Simulation summary

AlCHfTa (space group #187), on the lattice of TiTaAlC | WC | average DOS within approximately ±0.2 eV of the Fermi level: 0.304 states/eV per atom
In2SSnTe2 (space group #156), on the lattice of In2GeSTe2 | DFT-HSE06 | average DOS within approximately ±0.2 eV of the Fermi level: 0.248 states/eV per atom